formula  symmetry  case  method  remark  surface energy γ [J m⁻²]
Hf3B2O  P3m1, No. 156  (0001) face  r²SCAN  -  1.30
PbSiF6  R-3m, No. 166  (10-10) face  r2SCAN+rVV10  -  0.46
SiClF3  R3m, No. 160  (10-11) face  r2SCAN+rVV10  -  0.08
AlTa8IO25  I-4, No. 82  (121) face  r²SCAN  may be polar  0.99